Simulation summary

[MACE-MPA-0 (machine-learned potential)] Si-III, neutral vacancy, relative to the pure elements, supercell of 32 atoms: E_f = 1.76 eV; vs lab value: Si (diamond, Fd-3m): vacancy formation energy 3.85 eV